Calculated properties

Q: What does r2SCAN+rVV10 give for a lone W adatom on the Zn-alloyed Cu(111) surface, with Zn in 25% of top-layer sites (remark: the added element's arrangement is assumed)?
A: The d_min(adatom–Cu) at the saddle point of the lowest-energy hopping path is 2.40 Å, the height above the topmost atom of the clean surface at the saddle point of the lowest-barrier hop is 1.83 Å, the Bader charge at the transition state for the most favourable hop is 0.23 e and the unsigned Hirshfeld spin moment of the adatom in the transition state for the easiest hop is 3.67 μ_B.